Calculated properties

ZnSe(110)/monoclinic Ga2O3(100) heterojunction | r2SCAN+rVV10 with HSE06 band edges | valence offset (film less substrate) 2.19 eV | conduction offset (film less substrate) 0.365 eV
interface of BaTiO3 with Ba0.5Sr0.5Hf0.25Ti0.75O3 grown on SrTiO3(001) | a dielectric-dependent hybrid with spin–orbit coupling (remark: this method failed a lab check: barrier for electrons) | electron barrier from the first layer into the second -0.0917 eV
interface of In0.1875Al0.125Ga0.6875As with In0.125Ga0.875As0.8125Sb0.1875 grown on GaAs(001) | HSE06 with spin–orbit coupling | electron barrier from the first layer into the second -0.0285 eV | hole barrier from the first layer into the second -0.323 eV | calculated first layer's gap 1.23 eV | calculated second layer's gap 0.878 eV
P63/mmc Mg(10-10) on Pmn21 WTe2(001) | r2SCAN+rVV10 | work of separation 0.569 J/m² | shortest distance across 2.85 Å | contact potential -1.02 eV
Co2B(110) covered by TaMoN(001) | r2SCAN+rVV10 | work of separation 2.85 J/m² | shortest distance across 2.00 Å | contact potential -2.20 eV
Ti5Al2C3 (#166) | r²SCAN | shear modulus 132 GPa | Young's modulus 309 GPa
NaNiSbO4 (#74) | r²SCAN | volume 12 Å³ per atom
L12 ScAl3 (Pm-3m) | r²SCAN | energy given off on taking up solid Al 0.00 eV per Al atom | mass that the first step takes up as Al 0.0 %